Computed values

We ran transition-state theory on r²SCAN+rVV10 on the reaction WF6 → WF6* (between the inhibitors) at a full inhibitor layer of aniline (bound by aniline → C6H6N* + ½ H2; 4.5 per nm²), less one molecule per cell, on bare (100) face of TiN (1.78 nm² cell, gas at 10 Pa) (remark: not checked against measurements; from a constrained structure, not a true saddle; the adsorbed precursor is ionized, so this holds only at about one per cell; the top may be a constrained point on the way into the layer; with estimated vibrations) and found that its lg(A/s⁻¹) for the forward reaction of the adsorbed reactant, T = 400 °C is 12.2 and its base-10 logarithm of the unimolecular rate constant from the adsorbed state in s⁻¹ at 400 °C is 10.2.
We ran r²SCAN on HSE06 geometries on a missing Al atom in 2H-aluminum nitride (charge 0, spin 3/2, about C3v symmetry, nucleus: Al with 4 N at 1.86 to 1.91 Å, 3.13 Å from the atom with the most spin, mean of 3 alike) and found that its quadrupole coupling constant CQ(²⁷Al) is 4.01 MHz and its net spin within the atom's Voronoi cell is -0.002 electrons.
When rutile-phase TiO2 containing 2 Al in place of Ti and 1 vacant O site per 8 formula units (lowest arrangement found, (101) film strained 50% of the way to the lattice of MoO2, space group P1, the ideal rutile cell's axes, single domain at 0 K and fixed strain) is calculated with r²SCAN+rVV10 with PBEsol's Born charges and ε∞ (remark: this method missed its lab check; the cell is polar, so this may be a frozen ferroelectric's response; undoped rutile TiO2 comes out much too soft), the relative permittivity normal to the film between −1 and +1 MV/cm is 61.4, the out-of-plane induced polarization at 1 MV/cm (stiffer sense) is 5.24 μC cm⁻² and the energy-storage density W at 1 MV/cm normal to the film in the stiffer sense is 2.58 J/cm³.
When Hf on In's site next to Mg on Zn's site in InGaZnO4 (P2/m) (Ga and Zn ordered in rows, charge +1, on the In site with 6 O at 2.17 to 2.23 Å, atom: Mg with 5 O at 1.96 to 2.14 Å, part of the defect) is calculated with PBEsol ΔSCF on r²SCAN geometries (remark: such values missed their lab check, which had only other elements; the frozen core may make Mg's shifts 10 to 20% too large), the Mg 2p XPS chemical shift vs. Mg on the Zn site (q = 0) is 0.37 eV.
We ran r²SCAN+rVV10 on the etch step (*Ge)(*GeH)(*Si)Si(OH) + HBr(g) → (*Ge)(*GeH)SiBr(OH) + *SiH (HBr breaking the Si-Si back bond) on OH/H-terminated Si0.5Ge0.5(100) (OH on Si and H on Ge in each dimer, alternating sides of the row) (at the Si that starts bonded to O at 1.66, Si at 2.36, Ge at 2.40 and Ge at 2.47 Å, whose 2.36 Å bond breaks, 1.22 nm² cell) (remark: one random arrangement of the alloy; other bonds change too) and found that its new Si-Br bond length in the product is 2.33 angstrom and its new Si-H bond length in the product is 1.50 angstrom.
When the aqueous cleavage of the Si-Si bond of SiF-Si under the dimer of a nine-atom cage cut from Si(100) and capped with H (a cluster model of silicon) by water (3 further explicit waters, in pure water, direct path with no adduct) is calculated with ωB97M-V/SMD//B3LYP-D4 (remark: this method missed its lab check; a structure keeps a stray imaginary mode; the vibrations don't confirm a saddle), the electronic energy of the first transition state relative to the separated reactants (Si-O forms, Si-Si breaks and 2 H transfers) is 54.1 kJ/mol.
When magnesium- and fluorine-doped TiO2 anatase (1 Mg in place of titanium and 2 F in place of oxygen in 16 formula units) (lowest arrangement found, stress-free) is calculated with HSE06 on r²SCAN+rVV10 geometries (remark: the same calculation in r2SCAN+rVV10 missed its lab check; these methods wrongly put other TiO2 phases below rutile), the E − E_rutile is -62.3 meV per formula unit.
We ran ωB97M-V//r²SCAN+rVV10 with a CCSD(T) cluster correction on the reaction O-H* + (O)2AlEt* → (O)3Al* + C2H6 (later ligand exchange; following O-H* + AlEt3 → O-AlEt2* + C2H6 and then O-H* + O-AlEt2* → (O)2AlEt* + C2H6; the grafted Al is bonded to two O of the surface) on a-SiO2 with 4.1 OH/nm² (1.45 nm² cell) (remark: r2SCAN+rVV10 missed its lab check on barriers; may be largely strain; one patch of a glass that a learned potential made) and found that its forward activation energy is 1.60 eV.